First-principles data

According to PET-OMat-S (machine-learned potential), ordered In0.5Ga0.5Sb (space group P3m1) has a lowest optical phonon at the zone centre (negative if imaginary) of 31.57 cm⁻¹.
According to PW91, hcp Ni (space group P6_3/mmc) has a lowest optical phonon at the zone centre (negative if imaginary) of 141.0 cm⁻¹.